## vapor-phase conversion of Rh(CH₃)F₅ and Al(CH₃)₃ into Rh(CH₃)₂F₄ and Al(CH₃)₂F by exchange of ligands
ωB97X-D3(BJ) results
remark: a species has a lower, rearranged form; a species is a high-lying quartet, not what would really form
first reactant's reacting Rh–F bond length: 1.86 Å
Rh-F Mayer BO (reacting bond, reactant 1): 0.84
Hirshfeld partial charge on the Rh atom of the first reactant: 0.90 e